Calculations on a RbC(010) slab (No. 62) (4.7 Å thick layer) with DFT (r2SCAN) (remark: doubtful: it includes the strain energy of another functional's geometry) yield a surface energy of 0.18 J/m².
Calculations on a CsNaCd2Sb2(11-20) slab (No. 164) (12.1 Å thick layer) with DFT (LDA) (remark: doubtful: it includes the strain energy of another functional's geometry) yield a surface energy of 0.39 J/m².
Calculations on the (110) surface of Y2IrIn (P4/mmm) (7.3 Å film) with SevenNet-0 (machine-learned potential) yield a surface energy of 0.90 J/m².
Calculations on a sodium carbodiimide(100) slab (No. 12) (9.5 Å thick layer) with hybrid DFT (HSE06) yield a surface energy of 0.57 J/m².
With DFT (LDA), we obtain for a Cu2Al3(11-20) slab (No. 164) (6.1 Å thick layer) (remark: doubtful: it includes the strain energy of another functional's geometry) a surface energy of 1.39 J/m².
Calculations on a ZrW2MoN2(110) slab (No. 99) (6.4 Å thick layer) with HSE12+SOC (remark: doubtful: it includes the strain energy of another functional's geometry) yield a surface energy of 2.18 J/m².
Calculations on a RbSr2TaO5(010) slab (No. 71) (6.2 Å thick layer) with DFT (r2SCAN) yield a surface energy of 0.95 J/m².
With DFT (r2SCAN), we obtain for an Ag2S3(100) slab (No. 43) (15.0 Å thick layer) a surface energy of 0.49 J/m².
Calculations on the (100) surface of NbMoN (P4/nmm) (9.2 Å film) with PET-OMat-S (machine-learned potential) yield a surface energy of 2.60 J/m².
With DFT (r2SCAN), we obtain for a fcc ruthenium monohydride(110) slab (7.0 Å thick layer) a surface energy of 2.41 J/m².
Calculations on the (001) surface of LaCrS3 (Pnma) (6.5 Å film) with DFT-PBEsol yield a surface energy of 0.89 J/m².
Calculations on a Fe4Pd3Ni(010) slab (No. 12) (5.4 Å thick layer) with DFT (r2SCAN) yield a surface energy of 2.03 J/m².